DFT results

1. Zr2Pt9Sn [P4/mmm], neutral V_Pt (site 2 of 4), 24-atom host supercell, chemical potentials taken from the elemental phases: GAM (remark: doubtful: it includes the strain energy of another functional's geometry) formation energy 2.6 eV
2. Zr8C4O3 [C2/m], B_C (site 3 of 3), 1-in-8 replacement: SG4 DOS within ~0.4 eV of EF 0.334 states/eV per atom